When Si substituting for In in InGa3O6 in R3 (1 in 4) is calculated with PBEsol, the a-axis length is 5.105 Å, the cell length c is 13.70 Å, the average nearest-neighbor distance at the 6-coordinate dopant site is 1.853 Å and the atomic volume change ΔΩ/Ω_0 is -1.147 %.

We ran PBEsol on InAs in I-4m2 (under -3% of biaxial strain in the (001) plane) and found that its a-axis length is 4.175 Å and its cell length c is 6.290 Å.

We ran PBE on Cs2Tl2Cl3F3 in R3m and found that its a-axis length is 7.453 Å, its cell length c is 18.12 Å, its density ρ is 4.789 g/cm3, its mean distance to the closest neighbouring atom is 2.610 Å and its average distance between Tl and its 3 nearest neighbours is 2.452 Å.

When a boron substitutional on germanium (B_Ge) (4-fold site) in Ge5SiN8 in R-3m (1 in 10) is calculated with r2SCAN, the a-axis length is 5.692 Å, the cell length c is 13.96 Å, the average nearest-neighbor distance at the 4-coordinate dopant site is 1.733 Å and the atomic volume change ΔΩ/Ω_0 is -3.286 %.

When an arsenic substitutional on sulfur (As_S) in Al2CuO2S2 in Imma (1 in 8) is calculated with PBEsol, the a-axis length is 5.851 Å, the b lattice parameter is 7.251 Å, the cell length c is 8.602 Å, the average nearest-neighbor distance at the 5-coordinate dopant site is 2.444 Å and the atomic volume change ΔΩ/Ω_0 is 1.140 %.

When Ta3As2P in Imm2 is calculated with PBEsol, the a-axis length is 3.402 Å, the b lattice parameter is 10.15 Å, the cell length c is 11.50 Å, the density ρ is 12.10 g/cm3, the mean distance to the closest neighbouring atom is 2.546 Å and the shortest interatomic distance is 2.511 Å.

When C substituting for N (next to 3 In and 1 Sc) in ScIn2AlGa2N6 in Cm (1 in 18) is calculated with r2SCAN, the a-axis length is 12.27 Å, the b lattice parameter is 3.310 Å, the cell length c is 7.998 Å, the average nearest-neighbor distance at the 4-coordinate dopant site is 2.147 Å and the atomic volume change ΔΩ/Ω_0 is 0.562 %.

We ran PBEsol on Nb2AsP in Pc and found that its a-axis length is 4.781 Å, its b lattice parameter is 4.780 Å, its cell length c is 6.203 Å, its density ρ is 7.405 g/cm3, its mean distance to the closest neighbouring atom is 2.545 Å and its conventional-cell β is 112.7 deg.